- Cs3SrCa2Bi3 (space group Pmmn): PBE volume 48.1 Å³/atom
- PNH3Cl3 (space group P21/m, #11): r2SCAN+rVV10 density 2.01 g/cm³, energy above competing phases 104 meV/atom, cohesive energy 3.06 eV/atom
- gamma'-molybdenum monocarbide (space group P63/mmc, #194): r2SCAN bulk modulus 349 GPa
- RuBiSe (space group P21/c, #14): HSE06 calculated least direct gap 1.01 eV
- lutetium chromite (LuCrO3) (space group R3c, #161): r2SCAN+U calculated least direct gap 3.12 eV
- BeCoSc (space group Cmcm, #63): r2SCAN shear modulus 54 GPa, Young's modulus 140 GPa
- AlAuLu (space group P-6m2, #187), spin-paired calculation: r2SCAN shear modulus 55 GPa, Young's modulus 140 GPa
- NbPdCu3S4 (space group P-43m, #215): PBE volume 18.6 Å³/atom
- PbCuYb (space group P63/mmc, #194): r2SCAN density 10.93 g/cm³, energy above competing phases 51 meV/atom, cohesive energy 3.29 eV/atom, states at Fermi level 0.79 per eV per atom
- LaSbAs (space group P4/nmm, #129): PBE magnetic moment 0.00 μB/atom
- CuBaSb (space group P63/mmc, #194): HSE06 calculated least direct gap 0.76 eV, density 6.07 g/cm³, energy above competing phases -77 meV/atom
- CrFeCs6S6 (space group Cm, #8): r2SCAN density 3.72 g/cm³, energy above competing phases -14 meV/atom, cohesive energy 3.37 eV/atom
- nickel ferrite (NiFe2O4) (space group Pmma, #51): r2SCAN density 5.34 g/cm³, energy above competing phases 65 meV/atom, cohesive energy 5.14 eV/atom [expt.: NiFe2O4 (spinel, Fd-3m): density = 5.38 g/cm³ (X-ray density)]
- Ir13Ce5 (space group R-3m, #166): PBE magnetic moment 0.00 μB/atom
- HgCuCsS2 (space group Cm, #8): r2SCAN formation energy -0.64 eV/atom
- Ga2Pt5Fe (space group Cmmm, #65): r2SCAN largest atomic moment 3.35 μB, magnetisation 0.00 T, size of the spin polarisation at Fermi level 0.0 %, lead of parallel spins over the best other order -7 meV per magnetic atom
- Os4V2EuSi2 (space group I4/mmm, #139): r2SCAN magnetic moment 0.00 μB/atom
- ThCmO2(BO3) (space group Cm): r2SCAN density 8.93 g/cm³, energy above competing phases 124 meV/atom, cohesive energy 7.21 eV/atom
- Mn3LiO4 (space group Immm, #71), double counting: following, kelvin: 600: PBEsol+DMFT at 600 K, paramagnetic paramagnet's gap by DMFT 1.2 eV, paramagnet's largest lasting local moment along one axis by DMFT 4.8 μB, largest instantaneous local moment along one axis by DMFT 4.81 μB
- PbAg2GeS4 (space group Ama2, #40): r2SCAN formation energy -0.41 eV/atom [expt.: PbAg2GeS4 (phase not stated): formation enthalpy = -303.6 kJ/mol (298 K, saturated solid solution based on the compound, extrapolated from 240-290 C, EMF)]
- Ba2Mn2GeAs3 (space group Pm): r2SCAN largest atomic moment 3.92 μB, magnetisation 0.00 T, size of the spin polarisation at Fermi level 0.0 %, lead of parallel spins over the best other order -419 meV per magnetic atom
- BiCsSe2 (space group P21/c, #14): r2SCAN+rVV10 calculated least direct gap 1.62 eV
- cubic perovskite BeRbH3: r2SCAN magnetic moment 0.00 μB/atom
- Zn2Pt5Mn3 (space group P4/m, #83): r2SCAN magnetic moment 0.00 μB/atom
- cobalt monoboride (CoB) (space group Pnma, #62): r2SCAN formation energy -0.29 eV/atom
- Mn2MgGe (space group Cmcm, #63): r2SCAN magnetic moment 0.00 μB/atom
- Cs3Tl2In (space group C2/m): PBE density 5.01 g/cm³, energy above competing phases -1 meV/atom, cohesive energy 1.55 eV/atom
- CuSrF4 (space group R-3, #148): PBE magnetic moment 0.17 μB/atom
- RuAgF4 (space group P21/c, #14): a test of r2SCAN+rVV10's magnetic order (no splitting calculated) mean altermagnetic splitting in HSE06 0.000 eV
- ScTaO4 (space group Pnc2), no spin: r2SCAN volume 11.6 Å³/atom
- CdRuZr2(100) surface (space group Fm-3m, #225): r2SCAN surface energy 0.98 J/m2
- TlKCl2 (space group P4/mmm, #123): r2SCAN+rVV10 volume 31.3 Å³/atom